## 4H-SiC (P63mc), interstitial Ni, 4H polytype, charge +2, spin 1, about C3v symmetry, nucleus: C with 4 Si at 1.88 to 1.90 Å, 5.0 Å from the atom with the most spin, mean of 6 alike
PBEsol on HSE06 geometries results
¹³C isotropic hyperfine parameter a_iso: 1.74 MHz
¹³C anisotropic hyperfine parameter b (A∥ = a + 2b): 0.38 MHz
Voronoi spin population of the atom: 0.006 electrons